| formula | symmetry | case | method | remark | result |
|---|---|---|---|---|---|
| RuAl | Pm-3m | in compression along [100], other stresses relaxed | RPBE | past the first instability in r2SCAN | compressive load per unit instantaneous area at 18% axial shortening 70.8 GPa; compressive load per unit instantaneous area at 19% axial shortening 71.4 GPa; compressive load per unit instantaneous area at 20% axial shortening 71.9 GPa; compressive load per unit instantaneous area at 22% axial shortening 80.3 GPa; compressive load per unit instantaneous area at 24% axial shortening 92.9 GPa; compressive load per unit instantaneous area at 26% axial shortening 110.4 GPa |
| GaN | P63mc | wurtzite structure, in compression along [0001], other stresses relaxed | DFT (PBEsol) | - | compressive load per unit instantaneous area at 12% axial shortening 30.9 GPa; compressive load per unit instantaneous area at 12.8% axial shortening 30.9 GPa; compressive load per unit instantaneous area at 14% axial shortening 30.7 GPa; compressive load per unit instantaneous area at 16% axial shortening 25.5 GPa |
| LiNbO3 | R3c | LiNbO3-type structure, in compression along [2-1-10], other stresses relaxed | DFT (r2SCAN) | - | compressive load per unit instantaneous area at 12% axial shortening 20.1 GPa; compressive load per unit instantaneous area at 14% axial shortening 21.2 GPa; compressive load per unit instantaneous area at 16% axial shortening 20.4 GPa |
| NiSi | Pnma | MnP-type structure, axes b < a < c, in compression along [010], other stresses relaxed | DFT (r2SCAN) | not well converged with the k-mesh, so an early peak may not be real | compressive load per unit instantaneous area at 6% axial shortening 2.62 GPa |